Computed values

a-Si0.61Ge0.26Ba0.13O1.87
functional: r2SCAN
remark: a learned potential made the glass
static relative permittivity ε_r: 6.346